rev-vdW-DF2 gives adsorbed SiH$_3$N(CH$_3$)$_2$ on the Si termination of C49-TiSi$_2$(021) (indexed with a < c < b) (remark: this method missed its lab check on binding energies; the surface itself rearranges) a ΔG$_{ads}$ (harmonic approximation, 200 °C, 10 Pa) of 0.17 eV, a ΔG$_{ads}$ (harmonic approximation, 300 °C, 10 Pa) of 0.47 eV and a ΔG$_{ads}$ (harmonic approximation, 400 °C, 10 Pa) of 0.77 eV.
RPBE//rev-vdW-DF2 gives ZnI2 adsorbed on Mo(110) (remark: the same calculation in rev-vdW-DF2 missed its lab check on binding energies; a bond is so stretched that an adsorbate may be little more than its pieces; some starts fell apart, so it may be short-lived) a ΔG$_{ads}$ (harmonic approximation, 200 °C, 10 Pa) of -1.06 eV, a ΔG$_{ads}$ (harmonic approximation, 300 °C, 10 Pa) of -0.82 eV and a ΔG$_{ads}$ (harmonic approximation, 400 °C, 10 Pa) of -0.57 eV.
optB88-vdW//rev-vdW-DF2 predicts that CH$_3$N(CH$_3$)CH$_2$CH$_2$NCH$_2$ on the Si-terminated (111) surface of CoSi$_2$ (remark: the same calculation in rev-vdW-DF2 missed its lab check on binding energies) has a ΔG$_{ads}$ (harmonic approximation, 200 °C, 10 Pa) of -0.37 eV, a ΔG$_{ads}$ (harmonic approximation, 300 °C, 10 Pa) of -0.04 eV and a ΔG$_{ads}$ (harmonic approximation, 400 °C, 10 Pa) of 0.29 eV.
r²SCAN+rVV10//rev-vdW-DF2 predicts that Co(0001) with adsorbed NH$_3$ (remark: the same calculation in rev-vdW-DF2 missed its lab check on binding energies) has a ΔG$_{ads}$ (harmonic approximation, 200 °C, 10 Pa) of 0.16 eV, a ΔG$_{ads}$ (harmonic approximation, 300 °C, 10 Pa) of 0.38 eV and a ΔG$_{ads}$ (harmonic approximation, 400 °C, 10 Pa) of 0.60 eV.
rev-vdW-DF2 predicts that SiF$_2$I$_2$* on the Si-terminated RhSi(011) surface (MnP structure type, axes b < a < c) (remark: this method missed its lab check on binding energies) has a ΔG$_{ads}$ (harmonic approximation, 200 °C, 10 Pa) of 0.61 eV, a ΔG$_{ads}$ (harmonic approximation, 300 °C, 10 Pa) of 0.86 eV and a ΔG$_{ads}$ (harmonic approximation, 400 °C, 10 Pa) of 1.12 eV.
optB88-vdW//rev-vdW-DF2 predicts that CH3CHCH2 adsorbed on Mo/Si-terminated tetragonal MoSi2(110) (remark: the same calculation in rev-vdW-DF2 missed its lab check on binding energies) has a ΔG$_{ads}$ (harmonic approximation, 200 °C, 10 Pa) of 0.20 eV, a ΔG$_{ads}$ (harmonic approximation, 300 °C, 10 Pa) of 0.48 eV and a ΔG$_{ads}$ (harmonic approximation, 400 °C, 10 Pa) of 0.77 eV.
r²SCAN+rVV10//rev-vdW-DF2 predicts that NbI$_5$ on the Si-terminated (10$\bar{1}$2) surface of NbSi$_2$ (remark: the same calculation in rev-vdW-DF2 missed its lab check on binding energies; some starts fell apart, so it may be short-lived) has a ΔG$_{ads}$ (harmonic approximation, 200 °C, 10 Pa) of -2.16 eV, a ΔG$_{ads}$ (harmonic approximation, 300 °C, 10 Pa) of -1.87 eV and a ΔG$_{ads}$ (harmonic approximation, 400 °C, 10 Pa) of -1.58 eV.
r²SCAN+rVV10//rev-vdW-DF2 predicts that CH3CCH adsorbed on Ni(111) (remark: the same calculation in rev-vdW-DF2 missed its lab check on binding energies) has a ΔG$_{ads}$ (harmonic approximation, 200 °C, 10 Pa) of -1.58 eV, a ΔG$_{ads}$ (harmonic approximation, 300 °C, 10 Pa) of -1.32 eV and a ΔG$_{ads}$ (harmonic approximation, 400 °C, 10 Pa) of -1.06 eV.
RPBE//rev-vdW-DF2 predicts that the cyclo[CH$_2$CH$_2$CH$_2$CHCH] surface species on iridium (211) (remark: the same calculation in rev-vdW-DF2 missed its lab check on binding energies) has a ΔG$_{ads}$ (harmonic approximation, 200 °C, 10 Pa) of 0.28 eV, a ΔG$_{ads}$ (harmonic approximation, 300 °C, 10 Pa) of 0.56 eV and a ΔG$_{ads}$ (harmonic approximation, 400 °C, 10 Pa) of 0.83 eV.
RPBE//rev-vdW-DF2 gives RhCl(PF3)2 adsorbed on Rh(111) (remark: the same calculation in rev-vdW-DF2 missed its lab check on binding energies) a ΔG$_{ads}$ (harmonic approximation, 200 °C, 10 Pa) of -0.04 eV, a ΔG$_{ads}$ (harmonic approximation, 300 °C, 10 Pa) of 0.25 eV and a ΔG$_{ads}$ (harmonic approximation, 400 °C, 10 Pa) of 0.54 eV.
rev-vdW-DF2 gives chd adsorbed on Si-terminated Mo3Si(110) (chd: 1,3-cyclohexadiene) (remark: this method missed its lab check on binding energies) a ΔG$_{ads}$ (harmonic approximation, 200 °C, 10 Pa) of -0.03 eV, a ΔG$_{ads}$ (harmonic approximation, 300 °C, 10 Pa) of 0.26 eV and a ΔG$_{ads}$ (harmonic approximation, 400 °C, 10 Pa) of 0.54 eV.
r²SCAN+rVV10//rev-vdW-DF2 gives Al(Me-amd)(CH$_3$)$_2$ adsorbed on Al/Ni-terminated NiAl(110) (Me-amd: N,N'-dimethylacetamidinate) (remark: the same calculation in rev-vdW-DF2 missed its lab check on binding energies) a ΔG$_{ads}$ (harmonic approximation, 200 °C, 10 Pa) of 0.16 eV, a ΔG$_{ads}$ (harmonic approximation, 300 °C, 10 Pa) of 0.50 eV and a ΔG$_{ads}$ (harmonic approximation, 400 °C, 10 Pa) of 0.84 eV.